DFT results

Formula & Space group & System & experiment & Theory & Remark & Result \\
\hline
yttrium orthoaluminate & Imma & - & YAlO3 (perovskite, Pnma): formation enthalpy = -1813.4 kJ/mol, or -3.7589 eV/atom (298 K) & r²SCAN & - & E_f -3.68 eV per atom \\
Chevrel-phase Mo6EuSe8 & - & neutral Se-on-Mo antisite defect, cell size N_atoms = 30 & - & PBEsol & - & average outward displacement of the defect's nearest neighbors 0.167 Å; maximum host-atom displacement Δr_max 0.510 Å \\
Ti2LaKO6 & C2/m & N-for-O substitution (4-fold site), 1 out of 18 & - & TM & doubtful: it includes the strain energy of another functional's geometry & energy of substitution 5.07 eV \\
Nb2TiCN2 & I4/mmm & - & - & HISS & - & electronic DOS in a window of about ±0.2 eV centered on the Fermi energy 0.257 states/eV per atom \\
SnGeTe3 & P-31m & neutral Te-on-Sn antisite defect, 30-atom host supercell, chemical potentials taken from the elemental phases & - & MS-PBEl & doubtful: it includes the strain energy of another functional's geometry & ΔE_f 0.83 eV \\
TaNiGe & Pnma & (010) surface, 7.5 Å film & - & HSE06 & - & electron work function 4.75 eV \\
Mo2BC & Cmcm & (001) surface, 9.1 Å film & - & r²SCAN & - & electron work function 4.38 eV \\
AlPdBaSi2 & I-4m2 & - & - & PBEsol & - & electronic DOS in a window of about ±0.2 eV centered on the Fermi energy 0.269 states/eV per atom; modulus of rigidity (Hill average) 50.97 GPa; Hill-averaged Young's modulus 128.1 GPa; elastic constant C11 149.8 GPa; elastic constant C12 52.10 GPa; elastic constant C13 60.88 GPa \\
Ag6Al & C2/m & (001) surface, 6.3 Å film & - & mBEEF & - & electron work function 4.13 eV \\
CdI2-type silicon disulfide & P-3m1 & - & - & r²SCAN+D3(BJ) & - & bulk modulus B_0 48 GPa \\
strontium orthosilicate & Fddd & - & - & PBEsol & - & volume per atom 14.9 A^3/atom \\
Fe2Sr2OSe2F2 (100) surface & I4/mmm & thickness t = 4.0 Å & - & PBEsol+DMFT & - & maximum dynamically screened moment of a d shell in the paramagnetic state 3.802 μ_B; max. instantaneous d moment 3.831 μ_B \\
Zn2Cd3MgS6 & - & (10-10) slab, ~12 Å thick ({11-20} of the parent hexagonal lattice), outermost S replaced by O & - & PBEsol & - & ionisation energy 5.94 eV \\
Al5Cu4Rh (110) surface & P4/m & thickness t = 18.6 Å & - & MACE-MPA-0 (machine-learned potential) & - & surface energy σ 1.39 J m-2 \\
In2SrBa2P4 & C2/m & - & - & MACE-MPA-0+D3(BJ) (machine-learned potential) & - & Θ_D (elastic) 241.8 K \\
In3RhIr2Mg3 (10-10) surface & P-62m & thickness t = 6.6 Å & - & LDA & - & electronic DOS in a window of about ±0.2 eV centered on the Fermi energy 0.442 states/eV per atom \\
KTcCl3 & Cc & neutral Tc interstitial, 40-atom cell, from the pure elements & - & r²SCAN & - & ΔE_f 3.05 eV \\
Zn5Mg3S5Te3 & P3m1 & Ga-for-Zn substitution (site 5 of 5), 1 out of 15 & - & PET-OMat-S+D3(BJ) (machine-learned potential) & - & energy of substitution 0.51 eV \\
PtTaGe & Pnma & - & - & HISS+SOC & - & electronic DOS in a window of about ±0.4 eV centered on the Fermi energy 0.375 states/eV per atom \\
Cs2TeI4 (101) surface & I4/mmm & thickness t = 19.3 Å & - & HSE06 & - & surface energy σ 0.05 J m-2 \\
zirconium ruthenium phosphide & P31m & neutral missing P atom (next to 6 Ru and 3 Zr), 27-atom host supercell, chemical potentials taken from the elemental phases & - & r²SCAN & - & ΔE_f 2.16 eV \\
Rh9IrTi2 & P4/mmm & neutral missing Ir atom, cell size N_atoms = 48 & - & r²SCAN & - & average outward displacement of the defect's nearest neighbors -0.009 Å; maximum host-atom displacement Δr_max 0.103 Å \\
InCuPd2Sc4 & R-3m & - & - & optB88-vdW & - & electronic DOS in a window of about ±0.4 eV centered on the Fermi energy 0.797 states/eV per atom \\
Ir11TaNb4 & Ama2 & far configuration & - & HSE06 & doubtful: it includes the strain energy of another functional's geometry & defect–defect interaction energy (negative if attractive) 0.050 eV \\
ZnCoIr2 & R3m & - & - & r²SCAN & without LO-TO splitting & top zone-centre optical mode 278 cm-1 \\
AlZn8Mg3 & R3m & Sn-for-Al substitution, 1 out of 4 & - & r²SCAN+SOC & doubtful & electronic DOS in a window of about ±0.4 eV centered on the Fermi energy 0.255 states/eV per atom \\
GaPt6Ba2Ge & R-3m & neutral missing Pt atom, cell size N_atoms = 30 & - & r²SCAN & - & electronic DOS in a window of about ±0.4 eV centered on the Fermi energy 0.353 states/eV per atom \\
Ruddlesden-Popper Sr2TiO4 & I4/mmm & (100) surface, 9.7 Å film & - & HSE06 & - & electron affinity χ 1.46 eV \\
Cs2KIrO6 & Fm-3m & Cl substituting for O, 1 in 24 & - & HSE06 & - & total magnetization of the cell 1 μ_B; max. atomic spin moment m_s 0.515 μ_B \\
VPd7 & I4/mmm & (100) surface, 9.7 Å film & - & r²SCAN+rVV10 & doubtful: it includes the strain energy of another functional's geometry & surface energy σ 2.13 J m-2 \\
PtNiMn2S4O16 & C2/m & - & - & PBEsol & - & magnetic moment 0.42 μB/atom \\
Hg4Cd2Mg2TeSe7 & I4mm & - & - & r²SCAN & - & E_f -0.49 eV per atom \\